Simulation summary

| compound | space group | theory | E<sub>f</sub> [eV atom⁻¹] | measured |
|---|---|---|---|---|
| GeB<sub>2</sub>Te | I-42d, tetragonal | r2SCAN | 0.34 | - |
| sodium metaborate | R-3c, rhombohedral | r2SCAN | -2.34 | NaBO2 (trigonal, R-3c): formation enthalpy = -976 kJ/mol (298 K) |
| CdSnI<sub>6</sub> | R3, rhombohedral | r2SCAN+rVV10 | -0.49 | - |
| Ca2YS3 | P-3m1 | r2SCAN+rVV10 | -2.42 | - |
| Ge1 Mn1 O5 Ti1 | Pnma, No. 62 | r2SCAN+U | -2.48 | - |
| KNaSb2O6 | R-3 | r2SCAN | -1.78 | - |
| Zn<sub>2</sub>GeSiP<sub>4</sub> | I-4, tetragonal | HSE06 | -0.34 | - |
| HgIn<sub>2</sub>Se<sub>2</sub> | P-3m1, trigonal | r2SCAN+rVV10 | -0.48 | - |
| thiospinel ZnCo<sub>2</sub>S<sub>4</sub> | - | r2SCAN | -0.65 | - |
| CuBe | R-3m | r2SCAN | -0.07 | - |
| LiCo(PO<sub>4</sub>)F | P-1, triclinic | r2SCAN+U | -2.24 | - |
| YTiO3 | P21 | r2SCAN+U | -3.52 | - |
| B<sub>2</sub>OS<sub>2</sub> | P-3m1, trigonal | rev-vdW-DF2 | -1.11 | - |
| LiAlSn<sub>3</sub> | P-4m2, tetragonal | r2SCAN+rVV10 | -0.08 | - |
| LiZnSn | F-43m, cubic | r2SCAN+rVV10 | -0.22 | - |
| Ba<sub>3</sub>GaN<sub>3</sub> | P6<sub>3</sub>/m, hexagonal | r2SCAN | -0.69 | - |